r²SCAN gives Ca2PtAu3Sn4 (P-4m2) an unscreened plasma frequency of 5.31 eV, a Fermi-surface rms average of v_F of 7.84 ×10⁵ m/s, a product of electrical resistivity ρ and carrier mean free path λ of 14.1 ×10⁻¹⁶ Ω m², a minimum unscreened plasma frequency of 4.56 eV, a highest plasma frequency ω_p in any direction of 5.64 eV and a ρ_0λ along the best axis of 12.3 ×10⁻¹⁶ Ω m².
r²SCAN predicts that Pd₈SnP₂ (#12) has an unscreened plasma frequency of 3.97 eV, a Fermi-surface rms average of v_F of 4.83 ×10⁵ m/s, a product of electrical resistivity ρ and carrier mean free path λ of 16.1 ×10⁻¹⁶ Ω m², a minimum unscreened plasma frequency of 3.49 eV, a highest plasma frequency ω_p in any direction of 4.36 eV and a ρ_0λ along the best axis of 14.1 ×10⁻¹⁶ Ω m².
r²SCAN gives TiPd₅P (#123) an unscreened plasma frequency of 2.57 eV, a Fermi-surface rms average of v_F of 2.80 ×10⁵ m/s, a product of electrical resistivity ρ and carrier mean free path λ of 23.4 ×10⁻¹⁶ Ω m², a minimum unscreened plasma frequency of 2.50 eV, a highest plasma frequency ω_p in any direction of 2.60 eV and a ρ_0λ along the best axis of 20.3 ×10⁻¹⁶ Ω m².
r²SCAN gives YScMo₂C₃ (#8) an unscreened plasma frequency of 2.58 eV, a Fermi-surface rms average of v_F of 3.32 ×10⁵ m/s, a product of electrical resistivity ρ and carrier mean free path λ of 27.4 ×10⁻¹⁶ Ω m², a minimum unscreened plasma frequency of 1.92 eV, a highest plasma frequency ω_p in any direction of 3.20 eV and a ρ_0λ along the best axis of 18.0 ×10⁻¹⁶ Ω m².
r²SCAN predicts that ScRhCuIn (F-43m) has an unscreened plasma frequency of 5.59 eV, a Fermi-surface rms average of v_F of 6.07 ×10⁵ m/s and a product of electrical resistivity ρ and carrier mean free path λ of 9.67 ×10⁻¹⁶ Ω m².
r²SCAN predicts that Lu₆Zn₂₃ (#225) has an unscreened plasma frequency of 3.38 eV, a Fermi-surface rms average of v_F of 4.99 ×10⁵ m/s and a product of electrical resistivity ρ and carrier mean free path λ of 23.6 ×10⁻¹⁶ Ω m².
r²SCAN gives LaCo₂ (#191) an unscreened plasma frequency of 2.20 eV, a Fermi-surface rms average of v_F of 3.70 ×10⁵ m/s, a product of electrical resistivity ρ and carrier mean free path λ of 38.7 ×10⁻¹⁶ Ω m², a minimum unscreened plasma frequency of 1.19 eV, a highest plasma frequency ω_p in any direction of 2.56 eV and a ρ_0λ along the best axis of 29.4 ×10⁻¹⁶ Ω m².
r²SCAN predicts that La₅RuAg₂ (#55) has an unscreened plasma frequency of 2.23 eV, a Fermi-surface rms average of v_F of 2.51 ×10⁵ m/s, a product of electrical resistivity ρ and carrier mean free path λ of 26.6 ×10⁻¹⁶ Ω m², a minimum unscreened plasma frequency of 1.92 eV, a highest plasma frequency ω_p in any direction of 2.67 eV and a ρ_0λ along the best axis of 19.2 ×10⁻¹⁶ Ω m².